Simulation summary

According to hybrid DFT (HSE06), Hf on Ti's site in rutile TiO2 in P42/mnm (remark: this charge state isn't settled) has a displacement of Hf from the lattice site in charge state +2 of 0.10 Å.